Calculated properties

When C10H8N2 (P2_1/c) is calculated with r2SCAN+rVV10, the N-site V_zz is -0.93 ×10²¹ V/m², the η of the EFG at N is 0.57, the magnitude of e²qQ/h at the N site is 0.458 MHz and the highest-frequency N NQR line is 0.409 MHz.

When Sr2Pd2Ge (C2/c) is calculated with r²SCAN, the Sr-site V_zz is 6.83 ×10²¹ V/m², the η of the EFG at Sr is 0.90, the magnitude of e²qQ/h at the Sr site is 50.4 MHz, the highest-frequency Sr NQR line is 7.82 MHz, the Pd-site V_zz is 14.1 ×10²¹ V/m² and the η of the EFG at Pd is 0.37.

When Pt6Pd2Co (P-6m2) is calculated with r²SCAN, the Co-site V_zz is -2.24 ×10²¹ V/m², the η of the EFG at Co is 0.00, the magnitude of e²qQ/h at the Co site is 22.7 MHz, the highest-frequency Co NQR line is 4.87 MHz, the Pd-site V_zz is -1.87 ×10²¹ V/m² and the η of the EFG at Pd is 0.00.

We ran r²SCAN on Mn2Ca2C2N (C2/m) and found that its Ca-site V_zz is -2.97 ×10²¹ V/m², its η of the EFG at Ca is 0.44, its magnitude of e²qQ/h at the Ca site is 2.93 MHz, its highest-frequency Ca NQR line is 0.615 MHz, its Mn-site V_zz is 3.36 ×10²¹ V/m² and its η of the EFG at Mn is 0.18.

We ran r2SCAN+U+rVV10 on C8H18Cl3FeN2O6 (C2) and found that its N-site V_zz is -2.40 ×10²¹ V/m², its η of the EFG at N is 0.07, its magnitude of e²qQ/h at the N site is 1.19 MHz, its highest-frequency N NQR line is 0.911 MHz, its Fe-site V_zz is 1.96 ×10²¹ V/m² and its η of the EFG at Fe is 0.94.

When RbFeBP2O9H (P2_1/c) is calculated with r2SCAN+U, the H-site V_zz is 4.32 ×10²¹ V/m², the η of the EFG at H is 0.07, the magnitude of e²qQ/h at the H site is 0.298 MHz, the highest-frequency H NQR line is 0.229 MHz, the B-site V_zz is -0.20 ×10²¹ V/m² and the η of the EFG at B is 0.57.

When ordered Cs0.5Rb0.5CaP (P4mm) is calculated with r2SCAN+rVV10, the Cs-site V_zz is -3.40 ×10²¹ V/m², the η of the EFG at Cs is 0.00, the magnitude of e²qQ/h at the Cs site is 0.282 MHz, the highest-frequency Cs NQR line is 0.060 MHz, the Rb-site V_zz is -2.04 ×10²¹ V/m² and the η of the EFG at Rb is 0.00.

We ran r2SCAN+rVV10 on Rb2FrBr3 (P-3m1) and found that its Fr-site V_zz is -10.9 ×10²¹ V/m², its η of the EFG at Fr is 0.00, its Rb-site V_zz is 0.72 ×10²¹ V/m², its η of the EFG at Rb is 0.00, its magnitude of e²qQ/h at the Rb site is 2.33 MHz and its highest-frequency Rb NQR line is 1.16 MHz.